DFT results

tetragonal Ti5Co3 (P4/mmm, no. 123), hafnium atom occupying a titanium lattice site (site 1 of 3), 1 out of 20 by r²SCAN => lattice constant a 3.006 Å, lattice constant c 12.71 Å, mean distance from the doped site to its 8 nearest neighbours 2.646 Å, change in volume per atom 1.208 %